Calculated properties

* HfZr₂Au (space group P4/mmm, No. 123): r2SCAN DOS within ~0.2 eV of E_F 0.758 states/eV per atom, mean magnitude of the group velocity on the Fermi surface 2.780 10⁵ m/s
* CaRh₂GaSi (space group I4mm, No. 107), at a pressure of 5 GPa: HSE06 DOS within ~0.2 eV of E_F 0.319 states/eV per atom
* MgZr₂Au₃ (space group P4/mmm, No. 123): PBEsol DOS within ~0.2 eV of E_F 0.765 states/eV per atom
* RuPtAgAl (space group F4̄3m, No. 216): TM DOS within ~0.2 eV of E_F 0.928 states/eV per atom, mean magnitude of the group velocity on the Fermi surface 3.416 10⁵ m/s
* TlInS (space group Cmcm, No. 63), under biaxial strain of -2.4% in the (001) plane: r2SCAN DOS within ~0.2 eV of E_F 0.186 states/eV per atom, strain energy 8.302 meV atom⁻¹, average in-plane normal stress (+ tensile, − compressive) -2.028 GPa
* TiNb₂Si₂C₅ (space group R3m, No. 160), fixed HfNb₂Si₂C₅ cell: r2SCAN DOS within ~0.2 eV of E_F 0.377 states/eV per atom
* NaZr₂PTe₂ (space group R3̄m, No. 166), fixed NaZr₂AsTe₂ cell: TPSS DOS within ~0.2 eV of E_F 0.304 states/eV per atom
* Pd₅Cd (space group P4/mmm, No. 123): r2SCAN DOS within ~0.2 eV of E_F 1.283 states/eV per atom
* Ti₂MoAl₅ (space group Pmm2, No. 25): rev-vdW-DF2 DOS within ~0.2 eV of E_F 0.590 states/eV per atom
* Sc3FeO (space group Pm-3m), -1.5% biaxial strain in the (111) plane, other dimensions held: r²SCAN+rVV10 DOS within ~0.2 eV of E_F 0.913 states/eV per atom, spin polarization near E_F 40.33 %, maximum local spin moment 2.801 μB, strain energy 6.030 meV atom⁻¹, average in-plane normal stress (+ tensile, − compressive) -4.168 GPa
* sodium ozonide (space group P2₁, No. 4), uniaxially strained by +1% along [001]: r²SCAN+rVV10 DOS within ~0.2 eV of E_F 1.112 states/eV per atom, strain energy -0.019 meV atom⁻¹, uniaxial stress (+ tensile, − compressive) 0.067 GPa
* Ni₂Ga₂Al (space group P3̄m1, No. 164): HSE12 DOS within ~0.2 eV of E_F 0.194 states/eV per atom
* Sc₂HfLi (space group P4/mmm, No. 123): HSE06 DOS within ~0.2 eV of E_F 0.918 states/eV per atom, mean magnitude of the group velocity on the Fermi surface 2.699 10⁵ m/s, Hill shear modulus 19.94 GPa, VRH Young's modulus 51.46 GPa, single-crystal elastic constant C11 94.54 GPa, single-crystal elastic constant C12 23.73 GPa
* NbTaW₂Si₂ (space group Fmm2, No. 42): MS-B86bl DOS within ~0.2 eV of E_F 0.743 states/eV per atom
* TiRuCoP2 (space group I-4m2): r2SCAN DOS within ~0.2 eV of E_F 0.489 states/eV per atom, ħω_p (directional average) 4.128 eV, ħω_p,ab 3.487 eV, ħω_p,c 5.177 eV, directionally averaged resistivity–mean free path product 12.45 10⁻¹⁶ Ω m², bulk resistivity × MFP, basal plane 16.24 10⁻¹⁶ Ω m²
* CaPtNiSi₂ (space group I4̄m2, No. 119): LDA DOS within ~0.2 eV of E_F 0.563 states/eV per atom
* Sc₂TiN (space group Immm, No. 71), fixed Sc₂ZrN cell: HSE03 DOS within ~0.2 eV of E_F 0.556 states/eV per atom, mean magnitude of the group velocity on the Fermi surface 3.194 10⁵ m/s
* HfScCu (space group P4/nmm, No. 129), fixed HfTiCu cell: revTPSS DOS within ~0.2 eV of E_F 0.879 states/eV per atom, spin polarization near E_F -14.14 %, maximum local spin moment 0.364 μB
* Ti₂CS (space group R3m, No. 160): PBEsol (remark: doubtful: the average over energy may be far from the value at the Fermi level itself, and can even change the other way) DOS within ~0.2 eV of E_F 0.162 states/eV per atom
* IrCu₃ (space group Pmmm, No. 47), fixed IrRh₃ cell: PBEsol DOS within ~0.2 eV of E_F 0.921 states/eV per atom, mean magnitude of the group velocity on the Fermi surface 3.447 10⁵ m/s, ħω_p (directional average) 5.432 eV, directionally averaged resistivity–mean free path product 7.609 10⁻¹⁶ Ω m²
* Sc₂PdAl₆ (space group P3̄m1, No. 164), fixed Y₂PdAl₆ cell: OFR2 DOS within ~0.2 eV of E_F 0.499 states/eV per atom
* Ni₅Cu (space group P4/mmm, No. 123), fixed Ni₅Ag cell: rVV10+SOC DOS within ~0.2 eV of E_F 1.569 states/eV per atom, maximum local spin moment 0.675 μB, maximum on-site orbital magnetic moment (absolute value) 0.056 μB
* MgYPdAg (space group F4̄3m, No. 216): LDA DOS within ~0.2 eV of E_F 0.597 states/eV per atom, mean magnitude of the group velocity on the Fermi surface 6.257 10⁵ m/s, Hill shear modulus 20.74 GPa, VRH Young's modulus 58.03 GPa, single-crystal elastic constant C11 124.4 GPa, single-crystal elastic constant C12 81.75 GPa
* BaMgZn2Ga2 (space group P-3m1): OFR2 DOS within ~0.2 eV of E_F 0.433 states/eV per atom